| Formula | Space group | System | Method | Result |
|---|---|---|---|---|
| alpha-quartz GeO2 | P3121 | Al on Ge's site next to Si on Ge's site, charge -1, C1 symmetry | PBEsol at r2SCAN's lattice | average Si–O bond length over 4 bonds to the defect Si 1.636 Å; average Al–O bond length over 4 bonds to the defect Al 1.757 Å |
| β-gallium(III) oxide | - | Be_Ga–Si_Ga center, charge state 0, 4-fold coordinated Ga site, C1 symmetry | RPBE at r2SCAN's lattice | average Si–O bond length over 4 bonds to the defect Si 1.663 Å; average Be–O bond length over 2 bonds to the defect Be 1.655 Å |
| c-indium(III) oxide | - | Mo_In–Si_In center, C1-symmetric defect with net charge +2 | HSE06 at r2SCAN's lattice | average Si–O bond length over 4 bonds to the defect Si 1.691 Å |